{"formula": "cubic HfZrMoIr(110) slab", "sg": "F4̄3m", "case": "film 9.2 angstroms in thickness", "xc": "r²SCAN", "surface energy [J/m^2]": 2.42}
{"formula": "K2HOCl", "sg": "P21/m", "case": "(100) surface, 12.1 Å film", "xc": "PBEsol+D3(BJ)", "remark": "doubtful: it includes the strain energy of another functional's geometry", "surface energy [J/m^2]": 0.35}
{"formula": "rhombohedral ordered Sn₀.₂Ge₀.₈S₀.₄Te₀.₆(112̄0) slab", "sg": "R3m", "case": "film 8.1 angstroms in thickness", "xc": "HSE", "remark": "doubtful: it includes the strain energy of another functional's geometry", "surface energy [J/m^2]": 0.17}
{"formula": "trigonal Fe₂Co₃Ge(101̄0) slab", "sg": "P3̄m1", "case": "film 13.8 angstroms in thickness", "xc": "HSE", "remark": "doubtful: it includes the strain energy of another functional's geometry", "surface energy [J/m^2]": 2.70}
{"formula": "monoclinic La₈PtAu₂(110) slab", "sg": "C2/m", "case": "film 10.0 angstroms in thickness", "xc": "GGA-PBEsol", "surface energy [J/m^2]": 0.93}
{"formula": "orthorhombic Ge₃C₂(110) slab", "sg": "Imm2", "case": "film 4.9 angstroms in thickness", "xc": "HSE", "remark": "doubtful: it includes the strain energy of another functional's geometry", "surface energy [J/m^2]": 1.72}
{"formula": "tetragonal Mo₂Pd₃(001) slab", "sg": "I4/mmm", "case": "film 9.9 angstroms in thickness", "xc": "r²SCAN", "surface energy [J/m^2]": 1.48}
{"formula": "monoclinic Pt₈PdAl₂(100) slab", "sg": "C2/m", "case": "film 13.3 angstroms in thickness", "xc": "WC", "remark": "doubtful: it includes the strain energy of another functional's geometry", "surface energy [J/m^2]": 2.11}